TiV₄W in F4̄3m by HSE06 hybrid DFT -> theoretical bandgap 0.00 eV
CuScSiTe4 in I-4 by HSE06 hybrid DFT -> theoretical bandgap 1.51 eV
TiAl3-type TaNi₃, -3.6% biaxial strain in the (001) plane by BEEF-vdW -> theoretical bandgap 0.00 eV
NaCdIrH₆ in F4̄3m, at 7.5 GPa by r2SCAN meta-GGA -> theoretical bandgap 3.78 eV